Computed values

| Formula | Symmetry | experiment | Functional | Result |
|---|---|---|---|---|
| trigonal KRaBaPt | P3m1 | - | PBEsol | density 4.90 g/cc; DOS(E$_{F}$) 0.54 per eV per atom |
| orthorhombic Ca$_{2}$PtGe | Amm2 | - | r²SCAN | density 5.81 g/cc; signed distance to the hull of all other phases (positive above) 71 meV/atom; cohesive energy per atom 4.29 eV per atom; DOS(E$_{F}$) 0.53 per eV per atom |
| trigonal CaTbAl$_{4}$ | P$\bar{3}$m1 | - | BEEF-vdW | density 4.08 g/cc; DOS(E$_{F}$) 0.51 per eV per atom |
| rhombohedral Bi$_{2}$MgTiO$_{6}$ | R3 | - | r²SCAN | density 7.72 g/cc; signed distance to the hull of all other phases (positive above) 14 meV/atom; cohesive energy per atom 5.05 eV per atom |
| Sc2BI2 | R-3m | - | optB86b-vdW | density 4.86 g/cc; signed distance to the hull of all other phases (positive above) 230 meV/atom; DOS(E$_{F}$) 0.43 per eV per atom |
| hexagonal LaCl3 | P63/m | density = 3.84 g/cm³ (298 K), cohesive energy = 4.84 eV per atom (heats of formation) | r²SCAN | density 3.77 g/cc; signed distance to the hull of all other phases (positive above) -450 meV/atom; cohesive energy per atom 4.75 eV per atom |
| YScNi2 | Fm-3m | - | PBE | density 5.89 g/cc; signed distance to the hull of all other phases (positive above) 62 meV/atom; cohesive energy per atom 4.87 eV per atom; DOS(E$_{F}$) 0.71 per eV per atom |
| trigonal PbMg$_{2}$I$_{6}$ | P$\bar{3}$m1 | - | r²SCAN+rVV10 | density 4.53 g/cc; signed distance to the hull of all other phases (positive above) 209 meV/atom; cohesive energy per atom 2.57 eV per atom |
| PdSbTe | P213 | - | r²SCAN | density 8.18 g/cc; cohesive energy per atom 3.35 eV per atom; DOS(E$_{F}$) 0.444 per eV per atom |
| trigonal CsZr$_{2}$P$_{3}$ | P$\bar{3}$m1 | - | r²SCAN+rVV10 | density 4.75 g/cc; signed distance to the hull of all other phases (positive above) 94 meV/atom; cohesive energy per atom 5.05 eV per atom; DOS(E$_{F}$) 0.20 per eV per atom |
| orthorhombic CsSrCu$_{8}$ | Cmcm | - | PBE | density 5.98 g/cc; signed distance to the hull of all other phases (positive above) 120 meV/atom; cohesive energy per atom 2.98 eV per atom; DOS(E$_{F}$) 0.37 per eV per atom |
| hexagonal SrCu | P6$_{3}$/mmc | - | PBEsol | density 4.20 g/cc; DOS(E$_{F}$) 0.58 per eV per atom |
| orthorhombic BaZn$_{2}$O$_{3}$ | Immm | - | r²SCAN | density 6.59 g/cc; signed distance to the hull of all other phases (positive above) 23 meV/atom; cohesive energy per atom 4.28 eV per atom |
| orthorhombic SrNi$_{4}$Al | Cmmm | - | r²SCAN | density 6.55 g/cc; signed distance to the hull of all other phases (positive above) 105 meV/atom; cohesive energy per atom 4.19 eV per atom; DOS(E$_{F}$) 0.67 per eV per atom |
| orthorhombic CsYZnSe$_{3}$ | Cmcm | density = 4.864 g/cm³ (orthorhombic, single crystal, 153 K, X-ray density) | r²SCAN | density 4.75 g/cc; signed distance to the hull of all other phases (positive above) -32 meV/atom; cohesive energy per atom 3.98 eV per atom |
| cubic Ni$_{3}$ZnC | Pm$\bar{3}$m | - | PBEsol | density 8.18 g/cc; DOS(E$_{F}$) 0.95 per eV per atom |
| NiZrS2 | P3m1 | - | r²SCAN | density 5.23 g/cc; signed distance to the hull of all other phases (positive above) -3 meV/atom; cohesive energy per atom 5.44 eV per atom; DOS(E$_{F}$) 0.03 per eV per atom |
| orthorhombic SrLaAl$_{4}$ | Pmma | - | r²SCAN | density 3.77 g/cc; cohesive energy per atom 3.73 eV per atom; DOS(E$_{F}$) 0.436 per eV per atom |
| ilmenite-type NaBiO$_{3}$ | - | density = 6.5 g/cm³ (given as relative density) | PBEsol | density 6.41 g/cc |
| orthorhombic Th$_{2}$AuGe$_{3}$ | Imm2 | - | r²SCAN+rVV10 | density 10.78 g/cc; signed distance to the hull of all other phases (positive above) 47 meV/atom; cohesive energy per atom 5.52 eV per atom; DOS(E$_{F}$) 0.36 per eV per atom |
| orthorhombic ThMoB$_{4}$ | Cmmm | density = 9.05 g/cm³ (X-ray density, X-ray diffraction) | r²SCAN | density 9.02 g/cc; signed distance to the hull of all other phases (positive above) -18 meV/atom; cohesive energy per atom 6.66 eV per atom; DOS(E$_{F}$) 0.33 per eV per atom |
| rhombohedral K$_{2}$CuIrCl$_{6}$ | R$\bar{3}$ | - | rev-vdW-DF2 | density 4.04 g/cc; signed distance to the hull of all other phases (positive above) 53 meV/atom |
| BiCd2O2(PO4) | Pnma | - | r²SCAN | density 6.67 g/cc; signed distance to the hull of all other phases (positive above) 15 meV/atom; cohesive energy per atom 4.27 eV per atom |
| KNaMoO4 | Cmcm | - | LDA | density 3.37 g/cc |